Calculated properties

Bi3Sr4I (space group Pm-3m) by r2SCAN+rVV10 → E_f -1.13 eV/atom
Bi2YO4I (space group P4/mmm) by r2SCAN with the gap of HSE06, with independent particles → imaginary part of the film's refractive index at 248 nm 1.02, real part of the film's complex refractive index at 248 nm 2.98
AlCu2Yb (space group P63/mmc), (11-20) facet by DFT (r2SCAN) → surface energy σ 1.41 J/m²
Be3Ni4Mn (space group P4/mmm), (110) facet by DFT (r2SCAN) → surface energy σ 2.52 J/m²